First-principles data

Formula & Space group & measured & Method & Result \\
\hline
A15 Nb₃Te & - & - & DFT (r2SCAN) & α_V/3 at 300 K 8.3 10⁻⁶/K; mean CLTE, 300 K to 1000 K 8.8 10⁻⁶/K; α_L (full QHA, 300 K) 8.7 10⁻⁶/K; electronic thermal expansion coefficient α_el 0.1 10⁻⁶/K; average Gruneisen parameter at 300 K 2.00; (∂P/∂T)_V at 300 K 4.3 MPa/K \\
C15 HfMo₂ & - & - & DFT (r2SCAN) & α_V/3 at 300 K 5.0 10⁻⁶/K; mean CLTE, 300 K to 1000 K 5.3 10⁻⁶/K; α_L (full QHA, 300 K) 5.1 10⁻⁶/K; average Gruneisen parameter at 300 K 1.40; (∂P/∂T)_V at 300 K 3.1 MPa/K; zero-point lattice expansion ΔV/V 0.20 % of volume \\
PdSn₃Sr & I4mm & - & DFT (r2SCAN) & α_V/3 at 300 K 14.7 10⁻⁶/K; mean CLTE, 300 K to 1000 K 15.1 10⁻⁶/K; α_L (full QHA, 300 K) 16.1 10⁻⁶/K; electronic thermal expansion coefficient α_el 0.1 10⁻⁶/K; average Gruneisen parameter at 300 K 1.78; (∂P/∂T)_V at 300 K 2.8 MPa/K \\
ordered In₀.₇₅Al₀.₂₅P & P4̄3m & - & DFT (r2SCAN) & α_V/3 at 300 K 4.6 10⁻⁶/K; mean CLTE, 300 K to 1000 K 5.4 10⁻⁶/K; α_L (full QHA, 300 K) 4.7 10⁻⁶/K; average Gruneisen parameter at 300 K 0.67; (∂P/∂T)_V at 300 K 1.0 MPa/K; zero-point lattice expansion ΔV/V 0.42 % of volume \\
Fe2VSi & Fm-3m & - & DFT (r2SCAN) & α_V/3 at 300 K 8.5 10⁻⁶/K; mean CLTE, 300 K to 1000 K 9.4 10⁻⁶/K; α_L (full QHA, 300 K) 8.9 10⁻⁶/K; average Gruneisen parameter at 300 K 1.56; (∂P/∂T)_V at 300 K 5.1 MPa/K; zero-point lattice expansion ΔV/V 0.57 % of volume \\
CoGa₃ & P4₂/mnm & - & DFT (r2SCAN) & α_V/3 at 300 K 9.7 10⁻⁶/K; mean CLTE, 300 K to 1000 K 10.6 10⁻⁶/K; α_L (full QHA, 300 K) 10.3 10⁻⁶/K; electronic thermal expansion coefficient α_el 0.2 10⁻⁶/K; average Gruneisen parameter at 300 K 1.24; (∂P/∂T)_V at 300 K 3.2 MPa/K \\
CV₂ & P3̄m1 & - & DFT (r2SCAN) & α_V/3 at 300 K 5.4 10⁻⁶/K; mean CLTE, 300 K to 1000 K 6.6 10⁻⁶/K; α_L (full QHA, 300 K) 5.5 10⁻⁶/K; electronic thermal expansion coefficient α_el 0.1 10⁻⁶/K; average Gruneisen parameter at 300 K 1.31; (∂P/∂T)_V at 300 K 3.7 MPa/K \\
As₄CdIn₂Sn & I4̄2m & - & r²SCAN+rVV10 & α_V/3 at 300 K 4.9 10⁻⁶/K; mean CLTE, 300 K to 1000 K 5.3 10⁻⁶/K; α_L (full QHA, 300 K) 5.1 10⁻⁶/K; average Gruneisen parameter at 300 K 0.61; (∂P/∂T)_V at 300 K 0.86 MPa/K; zero-point lattice expansion ΔV/V 0.30 % of volume \\
ordered In₀.₅Ga₁.₅O₃ & P1̄ & - & DFT (r2SCAN) & α_V/3 at 300 K 5.0 10⁻⁶/K; mean CLTE, 300 K to 1000 K 6.5 10⁻⁶/K; α_L (full QHA, 300 K) 5.1 10⁻⁶/K; average Gruneisen parameter at 300 K 0.88; (∂P/∂T)_V at 300 K 2.4 MPa/K; zero-point lattice expansion ΔV/V 0.68 % of volume \\
Ca₅Ga₃ & I4/mcm & - & DFT (r2SCAN) & α_V/3 at 300 K 18.1 10⁻⁶/K; α_L (full QHA, 300 K) 19.6 10⁻⁶/K; average Gruneisen parameter at 300 K 1.26; (∂P/∂T)_V at 300 K 1.8 MPa/K; zero-point lattice expansion ΔV/V 0.51 % of volume; average atomic volume at 300 K 29.65 A^3/atom \\
Mg3BN3 & P4/mmm & - & DFT (r2SCAN) & α_V/3 at 300 K 11.5 10⁻⁶/K; mean CLTE, 300 K to 1000 K 13.4 10⁻⁶/K; α_L (full QHA, 300 K) 12.2 10⁻⁶/K; average Gruneisen parameter at 300 K 1.52; (∂P/∂T)_V at 300 K 4.1 MPa/K; zero-point lattice expansion ΔV/V 1.08 % of volume \\
CSiV₃ & Cmcm & - & DFT (r2SCAN) & α_V/3 at 300 K 7.1 10⁻⁶/K; mean CLTE, 300 K to 1000 K 8.4 10⁻⁶/K; α_L (full QHA, 300 K) 7.3 10⁻⁶/K; electronic thermal expansion coefficient α_el 0.2 10⁻⁶/K; average Gruneisen parameter at 300 K 1.64; (∂P/∂T)_V at 300 K 4.7 MPa/K \\
BCo & Pnma & - & DFT (r2SCAN) & α_V/3 at 300 K 7.5 10⁻⁶/K; mean CLTE, 300 K to 1000 K 9.4 10⁻⁶/K; α_L (full QHA, 300 K) 7.8 10⁻⁶/K; electronic thermal expansion coefficient α_el 0.1 10⁻⁶/K; average Gruneisen parameter at 300 K 1.79; (∂P/∂T)_V at 300 K 7.0 MPa/K \\
wurtzite CdS & P6₃mc & linear thermal expansion coefficient 4 10⁻⁶/K (hexagonal, 300 K), Grüneisen parameter 0.61 (298 K) & r²SCAN+rVV10 & α_V/3 at 300 K 2.9 10⁻⁶/K; mean CLTE, 300 K to 1000 K 3.5 10⁻⁶/K; α_L (full QHA, 300 K) 3.0 10⁻⁶/K; average Gruneisen parameter at 300 K 0.35; (∂P/∂T)_V at 300 K 0.54 MPa/K; zero-point lattice expansion ΔV/V 0.41 % of volume \\
AlCuSSe & Cc & - & DFT (r2SCAN) & α_V/3 at 300 K 8.7 10⁻⁶/K; mean CLTE, 300 K to 1000 K 9.5 10⁻⁶/K; α_L (full QHA, 300 K) 9.0 10⁻⁶/K; average Gruneisen parameter at 300 K 1.09; (∂P/∂T)_V at 300 K 2.0 MPa/K; zero-point lattice expansion ΔV/V 0.55 % of volume \\
Mg₂Rh & I4/mmm & - & DFT (r2SCAN) & α_V/3 at 300 K 11.3 10⁻⁶/K; mean CLTE, 300 K to 1000 K 12.3 10⁻⁶/K; α_L (full QHA, 300 K) 11.8 10⁻⁶/K; electronic thermal expansion coefficient α_el 0.1 10⁻⁶/K; average Gruneisen parameter at 300 K 0.91; (∂P/∂T)_V at 300 K 2.0 MPa/K \\